First-principles data

| crystal | case | functional | remark | E<sub>th</sub> (thermochemical, 0 K) [eV] |
|---|---|---|---|---|
| gas-phase dissociative ionization e⁻ + ZnCpMe → ZnMe⁺ + Cp + 2 e⁻ | - | ωB97M-V//ωB97X-D3(BJ) | not checked against measurements | 10.34 |
| gas-phase dissociative electron attachment e⁻ + Te(SiMe3)2 → Te(SiMe3) + SiMe3⁻ | - | CCSD(T)//ωB97X-D3(BJ) | not checked against measurements | 2.04 |
| the gas-phase dissociative ionization e⁻ + SeBr(NH2) → SeBr + NH2⁺ + 2 e⁻ | - | CCSD(T)//ωB97X-D3(BJ) | not checked against measurements | 13.64 |
| dissociative electron attachment to gas-phase C<sub>2</sub>F<sub>3</sub>Br yielding F⁻ and CF<sub>2</sub>CBr | parent molecule: bromotrifluoroethylene | PBE0-D3(BJ)//ωB97X-D3(BJ) | not checked against measurements | 1.69 |
| dissociative ionization of gaseous MoCl(CO)<sub>5</sub> by electron impact to give MoCl(CO)<sub>4</sub> + CO⁺ + 2 e⁻ | - | PBE0-D3(BJ)//ωB97X-D3(BJ) | not checked against measurements | 15.18 |
| dissociative ionization of gaseous SnClI<sub>2</sub> into SnClI + I⁺ + 2 e⁻ by electron impact | - | PBE0-D3(BJ)//ωB97X-D3(BJ) | not checked against measurements | 11.40 |
| gas-phase dissociative electron attachment e⁻ + SiMe(NH2) → Si(NH2) + CH3⁻ | - | ωB97M-V//ωB97X-D3(BJ) | not checked against measurements | 3.12 |
| the gas-phase dissociative electron attachment e⁻ + PFBr2 → PFBr⁻ + Br | - | r2SCAN-D4//ωB97X-D3(BJ) | not checked against measurements | 1.64 |
| dissociative electron capture by gaseous In(OAc)<sub>3</sub> to form the In(OAc)<sub>2</sub>⁻ anion and neutral OAc | - | ωB97M-V//ωB97X-D3(BJ) | not checked against measurements | 1.61 |
| gas-phase dissociative ionization e⁻ + CH2(SiMe3)2 → CH2SiMe3 + SiMe3⁺ + 2 e⁻ | parent molecule: bis(trimethylsilyl)methane | ωB97M-V//ωB97X-D3(BJ) | not checked against measurements | 10.08 |
| gas-phase dissociative ionization e⁻ + AlMe(OSiMe3) → Al(OSiMe3) + CH3⁺ + 2 e⁻ | - | PBE0-D3(BJ)//ωB97X-D3(BJ) | not checked against measurements | 11.46 |
| the gas-phase dissociative ionization e⁻ + CoBr(CO)2 → Co(CO)2⁺ + Br + 2 e⁻ | - | B2GP-PLYP-D3(BJ)//ωB97X-D3(BJ) | not checked against measurements | 10.21 |